DFT (PBEsol) gives the band of the symmetric Ru-C stretch of CH2 bonded to C and two Ru (mixed with the skeletal bend at CH2 bonded to C and two Ru; one mode per cell) at the reacting site after the step ZnEt2 → ZnEt* + Et* on Ru(0001), with a quarter layer of O in hcp hollows (2×2) (lateral cell size 1.0 nm²) (remark: not checked against measurements; the product may have lower forms) an out-of-plane IR intensity per cell of 0.0 km/mol.
HSE06 hybrid DFT predicts that the B–Be complex (B_N–Be_B) in h-boron nitride (at the measured lattice, charge 0, spin 1/2, about Cs symmetry, nucleus: B with 2 N at 1.41 to 1.47 Å and 1 B at 1.59 Å, 1.59 Å from the atom with the most spin, mean of 2 alike) has a nuclear quadrupole coupling constant of ¹¹B of 4.07 MHz, an EFG asymmetry parameter η of 0.31, an atomic spin population (Voronoi partitioning) of 0.058 electrons, a PAW-sphere s spin population of the atom of -0.004 electrons and a p-orbital spin population in the atom's PAW sphere of 0.010 electrons.
DFT (PBEsol) gives antipolar orthorhombic (Pbca) ZrO2 with N on 3.12% of the anion sites and H on 3.12% of the anion sites (unstrained Zr₃₂O₆₀N₂H₂ supercell) (remark: not checked against measurements) a calculated bandgap energy (counting any defect levels) of 3.25 eV.
HSE06 on r²SCAN geometries predicts that the P-4m2 phase of InAlP₂ in which cadmium substitutes for 12.5% of the indium atoms (1.4×10²¹ dopants per cm³) (ordered alloy, periodically repeated neutral dopants, lattice constants fixed at the undoped r2SCAN values, no SOC) (remark: not checked against measurements) has an E_VBM − EF (pristine host, rigid bands, equal hole concentration) of 0.306 eV and a density of states at the Fermi energy for a rigid-band model of the pristine host with equal hole density of 9e+21 per eV per cm³.
r²SCAN+rVV10 gives the reaction Ga(C2H5)3(g) → Ga(C2H5)2* + C2H5* (dissociative adsorption; Ga(C2H5)2 goes to the As atom and C2H5 to the Ga atom) at two top atoms that face each other across a trough (bare Ga and bare As) on GaAs(110) clean surface (1.35 nm² slab cell) a Ga–As distance for the bond formed in the reaction, in the product of 2.49 angstrom and a C–Ga distance for the bond formed in the reaction, in the product of 2.04 angstrom.
binary-encounter-Bethe (BEB) theory on G0W0 levels//ωB97X-D3(BJ) gives gaseous SnH2(AsH3) (name: (arsine)dihydridotin) (remark: not checked against measurements) an electron impact energy at maximum σ_ion of 51 eV.
r²SCAN-D4 on a saddle from the learned potential OrbMol-v2 gives the gas-phase reaction Ru(C2H5)Cp(CO)2 + SiF(OH)(OSiH3)2 → Ru(OSiF(OSiH3)2)Cp(CO)2 + C2H6 (second reactant: a molecular model of a silanol beside a fluoride; surface modeled: silica) (remark: not checked against measurements; DFT didn't confirm this saddle) a TS electronic energy relative to the isolated reactants (singlet surface, step 2 of 2) of 113.8 kJ mol⁻¹.
rev-vdW-DF2 gives an ordered monolayer of the phosphonic acid C12H27O3P (R-PO(OH)2 → RPO3H* + H*, R = dodecyl, H* on a surface anion) on bare GaN(101̄0) surface (3.04 molecules/nm², 1 per cell) (remark: this kind of calculation missed its lab check; such tilts were far too large; protons moved, so the layer isn't quite the equation's product) a chain tilt angle from the surface normal of 58 °.
r²SCAN+rVV10 gives an O atom (in C11H10Co2O5; bonded to C, and to Ti of the surface; O-C 1.19 Å, O-surface Ti 2.28 Å; one of 3 alike) of the adsorbed product of the step CCTBA → CO* + C11H10Co2O5* (CCTBA dissociates at its Co-C bond) on bare TiN(100) surface (0.86 nm⁻² coverage) (remark: the product may have lower forms) a height above the topmost non-hydrogen atom of the adsorbate-free surface of 2.2 angstrom.
r2SCAN meta-GGA gives an In atom (bonded to 6 O; 3.40 Å from the defect) at interstitial H (charge -1; as H on metal; nearest metals In at 1.8 Å, In at 1.9 Å, In at 3.0 Å, In at 3.4 Å and Zn at 3.7 Å) in amorphous In-Zn oxide (In:Zn = 2:1) (remark: such values missed their lab check, which had only other elements; a learned potential made the glass; usually not the lowest form at this charge; includes a lasting rearrangement of the glass) a C_Q(¹¹⁵In) of -171 MHz and an EFG asymmetry parameter η of 0.10.
PBEsol at r²SCAN's lattice predicts that the B–Mg complex (B_Si–Mg_Si) in 4H-silicon carbide (4H polytype, charge -2, C1 symmetry, local vibrational mode: the highest of 3, mostly of atoms other than the defect's B, in a phonon gap) (remark: its lab check passed, but had no case like this) has a wave number within the harmonic approximation of 706 1/cm.
r²SCAN+rVV10 gives the band of the Si-O stretch of O bonded to Hf and Si (the higher in wavenumber of 2 such; one mode per cell) at the reacting site before the step O-H* + (O)2Hf(C5H5)(NMe2)* → (O)3Hf(C5H5)* + HNMe2 (earlier: HfCp(NMe2)3 binds at O-H and loses NMe2 as HNMe2, then the grafted group loses NMe2 as HNMe2 to another O-H) on SiO₂ (amorphous, surface OH: 4.1 nm⁻²) (lateral cell size 1.5 nm²) (remark: one small patch, and a learned potential made the glass) an avg. bond length (stretching bonds) of 1.608 angstrom, a longitudinal Cartesian force constant between the bonded atoms of 26.5 eV/Å² and a relative weight of the specified vibration in the band of 53 %.
r²SCAN + harmonic transition-state theory gives a Ga dangling-bond centre with two As and one O neighbours near the interface of Al₂O₃ and cation-terminated In₀.₅Ga₀.₅As(001) (0.5 Å into the In0.5Ga0.5As from interface 1, the upper cation-terminated (001) face of In0.5Ga0.5As against Al2O3, total charge 0, reaction: Ga-H → bare Ga + H on a nearby anion) (remark: one path at one site in one model; only H's modes are counted; no tunnelling; not checked against measurements) a kH/kD for the forward reaction at 125 °C of 2.0, a kH/kD for the forward reaction at 400 °C of 1.7, a KIE (kH/kD) of the reverse reaction at 125 °C of 4.0 and a KIE (kH/kD) of the reverse reaction at 400 °C of 2.4.
binary-encounter-Bethe (BEB) theory on Hartree-Fock orbitals with an ωB97M-V threshold predicts that gaseous WCl4(OiPr)2 (name: tetrachlorodiisopropoxotungsten) (remark: not checked against measurements) has a total electron-impact ionization cross section at 12 eV of 0.247 Å², a total electron-impact ionization cross section at 15 eV of 2.76 Å², a total electron-impact ionization cross section at 20 eV of 10.1 Å², a total electron-impact ionization cross section at 30 eV of 21.2 Å², a total electron-impact ionization cross section at 50 eV of 31.0 Å² and a total electron-impact ionization cross section at 70 eV of 33.4 Å².
rev-vdW-DF2 gives HCOOH* → CHOH* + O* on EtCp-precovered Ir(111) (1.2 EtCp/nm²) (simulation cell of 1.61 nm² in the surface plane) (remark: this method missed its lab check on clean surfaces' barriers) an activation energy from the adsorbed reactant of 0.74 eV and an Ea,rev (from separately adsorbed products) of 0.54 eV.
HSE06//r²SCAN+rVV10 predicts that initially bare m-WO₃(001) after adsorption of 0.9 HF/nm² (lateral cell area of 1.08 nm²) has a vacuum-level shift ΔE_vac from the unmodified surface, with the slab-interior potential as reference of 0.00 eV.
HSE06 hybrid DFT predicts that the Mg–Zr complex (Mg_Al–Zr_Al) in alpha-alumina (charge +1, spin 1/2, about C1 symmetry, nucleus: O with 3 Al at 1.86 to 1.95 Å and 1 Mg at 2.10 Å, 2.71 Å from the atom with the most spin) has a principal component of A(¹⁷O) with the smallest absolute value of 1.03 MHz, a ¹⁷O HFC principal value Aii (second largest in magnitude) of 1.08 MHz, a ¹⁷O HFC principal value Aii (greatest in magnitude) of -10.7 MHz and a core-polarisation term of the isotropic ¹⁷O HFCC of 3.02 MHz.
rev-vdW-DF2 gives H in-diffusion at Al-terminated Al₃Ti(110) (7 H adatoms per cell (10.0 per nm²), the least tightly bound one going from its lowest-energy absorbed state up to 2.15 Å deep to the lowest-energy one 2.15–5 Å deep, the rest staying on the surface) (remark: not checked against measurements) an overall activation energy (no ZPE) of 0.98 eV, a zero-point vibrational energy (ZPVE) correction to the barrier height of -0.02 eV and a ν0(300 °C) of 9.4e+12 s⁻¹.
optB88-vdW//rev-vdW-DF2 gives the reaction TiI4* → TiI3* + I* on Al-terminated γ-TiAl(110) precovered with 17.5 Al per nm² (1.37 nm² cell) (remark: the same calculation in rev-vdW-DF2 missed its lab check on clean surfaces' barriers; an adsorbed state may be short-lived; it may split as it lands; DFT didn't follow the whole path) an activation energy from the adsorbed reactant of 0.02 eV.
rev-vdW-DF2 predicts that interstitial B at the coincidence interface of C54 TiSi2(001) with two sheets of graphene (0.59 nm² of interface per solute atom, supercell of 1:4 surface unit cells, rotated 0.1°, graphene strain -2.8% and -3.4%, cell setting with a shortest and c longest) (remark: not checked against measurements; an idealized interface, with no sites tried inside the graphene) has a most negative segregation energy from an interstitial site in bulk TiSi₂ (negative if segregation is favoured) of -0.27 eV.
DFT (PBEsol) predicts that the band of the bend of OH bonded to two Zn (the lower in wavenumber of 2 such; one mode per cell) at the reacting site after the step O-H* + O-AlCl2* → (O)2AlCl* + HCl (earlier: AlCl3 monomer binds at O-H and loses Cl as HCl) on InGaZnO₄ (amorphous, surface OH: 6.9 nm⁻²) (lateral cell size 1.2 nm²) (remark: such values missed their lab check in r2SCAN+rVV10; one small patch, and a learned potential made the glass; other bonds also changed, which the equation doesn't show; the product may have lower forms) has a wave number (harmonic) of 751 1/cm.
HSE06 ΔSCF on r²SCAN+rVV10 geometries gives an F atom (bonded to Si; one of 3 alike) of intact adsorbed SiF4 on monoclinic HfO₂(1̄11) fluorinated to 18.3 F atoms/nm² (0.76 nm⁻² coverage) (remark: not checked against measurements; the surface is metastable, as it has a lower form) a ΔBE(F 1s) vs. F bonded to Si in SiF₄(g) of -0.40 eV.
r2SCAN meta-GGA predicts that a Zn atom (bonded to 4 O; 3.91 Å from the defect) at an O vacancy with one H 2.6 Å away (charge -1; as H on metal; the missing O was bonded to 3 In and 1 Zn; the metals nearest to the vacant site are In at 1.8 Å, Zn at 2.3 Å, In at 2.3 Å, In at 2.6 Å and Zn at 2.8 Å) in a-In–Ga–Zn–O with cation ratio In:Ga:Zn = 2:1:3 (remark: such values missed their lab check; a learned potential made the glass; it may ionize in a larger cell; metals trap two of the electrons, and in HSE06 such forms are almost never as stable as charge +1) has a ⁶⁷Zn NMR quadrupolar coupling parameter C_Q of -15.9 MHz and an EFG asymmetry parameter η of 0.59.
rev-vdW-DF2 predicts that the sublimation 1/2 Hf2(acac)2(OiPr)6(s) → HfC14H28O5(g) (molecular crystal, P1̄, Z = 1 per primitive cell, hypothetical packing taken from the Zr analogue) (remark: this method missed its lab check on differences between like compounds) has a change in zero-point vibrational energy (ZPVE) upon sublimation of -5.2 kJ mol⁻¹.